First-principles data

Crystal & Symmetry & System & Functional & Remark & Substitutional energy [eV] \\
\hline
CuInTe2 & I-42d & Fe substituting for In, 1 in 8 & HSE & doubtful & 0.94 \\
MgGa2Te4 & No. 82 & substitutional cadmium on the magnesium site (CdMg), substitution level 1/5 & TM & doubtful: it includes the strain energy of another functional's geometry & 0.90 \\
Cu3AsS4 & No. 215 & substitutional scandium on the arsenic site (ScAs), substitution level 1/4 & r²SCAN & - & -4.31 \\
RbCuC2 & P42/mmc & Sr substituting for Rb, 1 in 8 & MACE-MPA-0 (machine-learned potential) & - & -0.34 \\
HgGa4Sb4Te & R3m & Sn substituting for Sb (site 3 of 4), 1 in 16 & optPBE-vdW & doubtful: it includes the strain energy of another functional's geometry & 0.55 \\
PbHg3Te4 & P-43m & Sb substituting for Pb, 1 in 4 & GGA-PBEsol & doubtful & 0.78 \\
Mg3Au & No. 157 & substitutional silver on the gold site (AgAu), substitution level 1/18 & PET-OMat-S (machine-learned potential) & - & 1.12 \\
Al2BPAs2 & P3m1 & Zn substituting for Al (next to 3 As and 1 P), 1 in 8 & MS2 & doubtful: it includes the strain energy of another functional's geometry & 1.24 \\
AgZn7Ga4 & No. 164 & substitutional magnesium on the silver site (MgAg), substitution level 1/4 & r²SCAN & - & -0.16 \\
K3PdH5 & No. 127 & substitutional barium on the potassium site (BaK) (10-fold site), substitution level 1/12 & WC & doubtful: it includes the strain energy of another functional's geometry & -0.27 \\
MgSc4Ag5 & No. 123 & substitutional yttrium on the scandium site (YSc) (site 2 of 2), substitution level 1/16 & r2SCAN+D3(BJ) & doubtful: it includes the strain energy of another functional's geometry & 0.06 \\
CoAg2Cu & No. 25 & substitutional iron on the copper site (FeCu), substitution level 1/8 & GGA-PBEsol & - & 0.12 \\
Ag3Cu3Al & No. 160 & substitutional indium on the silver site (InAg) (site 3 of 3), substitution level 1/12 & GGA-PBEsol & - & -0.20 \\
Ti3Ta2NbRu6 & No. 42 & substitutional hafnium on the titanium site (HfTi) (site 3 of 3), substitution level 1/6 & r2SCAN+D3(BJ) & - & 0.18 \\
Hf4Co7Ge6 & No. 229 & substitutional zirconium on the hafnium site (ZrHf), substitution level 1/8 & GGA-PBEsol & - & -0.12 \\
CaPdNi3B & No. 191 & substitutional gallium on the boron site (GaB), substitution level 1/6 & vdW-DF3-opt2 & doubtful: it includes the strain energy of another functional's geometry & 1.47 \\
NbCrN & P4/nmm & W substituting for Cr, 1 in 8 & GGA-PBEsol & - & 0.18 \\
Ba3SeO6 & No. 148 & substitutional strontium on the barium site (SrBa) (6-fold site), substitution level 1/9 & GGA-PBEsol & - & -0.61 \\
Mn3Co4Si & No. 139 & substitutional nickel on the manganese site (NiMn) (site 1 of 2), substitution level 1/12 & GGA-PBEsol & - & 0.51 \\
NiZnAs & No. 216 & substitutional magnesium on the zinc site (MgZn), substitution level 1/8 & GGA-PBEsol & - & -0.46 \\
Ca3Sn2O7 & No. 36 & substitutional sulfur on the oxygen site (SO) (next to 2 Ca and 2 Sn), substitution level 1/14 & LDA & doubtful: it includes the strain energy of another functional's geometry & 3.60 \\
Pd6BBi2 & No. 225 & substitutional germanium on the bismuth site (GeBi), substitution level 1/8 & PET-MAD-S 1.6 (machine-learned potential) & - & 0.11 \\
Mn3SnC & Pm-3m & P substituting for C, 1 in 8 & GGA-PBEsol & - & 1.47 \\
Tl2TiFCl4 & No. 123 & substitutional sulfur on the chlorine site (SCl), substitution level 1/16 & HSE & - & 1.58 \\